Computed values

DFT-PBEsol run on BN [F-43m], interstitial Cl, charge +1 (remark: from a small supercell, whose images affect the defect strongly; rough, as an atom is too loosely held to be harmonic; rough, as its distortion may be an artifact of one k-point) finished: spring constant for stretching between chlorine and the closest boron atom = 41.1 eV/Å², spring constant for stretching between chlorine and the closest nitrogen atom = 18.5 eV/Å², Cl–N stretching force constant for the 2nd nearest N atom = 13.9 eV/Å²